| Formula | Symmetry | System | Method | Remark | Result |
|---|---|---|---|---|---|
| amorphous InGaZnO4 | - | O atom (bonded to 1 In, 1 Ga and 2 Zn; 3.70 Å from the defect) at an O vacancy holding one H (charge -1; as H on metal; the missing O was bonded to 1 In, 1 Ga and 1 Zn; nearest metals Ga at 1.4 Å, In at 1.7 Å, Zn at 2.2 Å, Zn at 3.3 Å and In at 3.5 Å) | DFT-r2SCAN | not checked against measurements; a learned potential made the glass; metals trap two of the electrons, and in HSE06 such forms are almost never as stable as charge +1; without the cell's charged background, about 0.2 eV higher per unit of positive charge; with the core hole its sign may differ | initial-state O 1s core-level binding energy shift relative to the O average in the defect-free film 0.40 eV; ΔEB(O 1s, initial state) with respect to the same site in the defect-free cell -0.19 eV |
| quartz (SiO₂) | #154 | point defect Siᵢ, overall spin moment 0 μB when the defect charge is +4, 1 μB when it is +3, metastable arrangement when it is +3 | HISS | one charge is never the lowest (negative U); an unsure charge correction; the carrier changes its orbital on the way; one vibration describes it poorly; such barriers missed their lab check, and real ones can be far lower | classical hole capture barrier at charge +3 from the configuration coordinate diagram 0.00 eV |
| a free-standing (010) film of 6 cation layers cut from monoclinic (P21/c) HfO2 | - | with 2 HF taken up on each face per 26 Å² cell | LDA on r2SCAN+rVV10 geometries | not checked against measurements; sensitive to the arrangement of H | magnitude of the vacuum-level step across the film 0.00 eV |